Simulation summary

gadolinium orthoniobate [I4₁/a] | HISS | magnetic moment per atom 1.17 μB/atom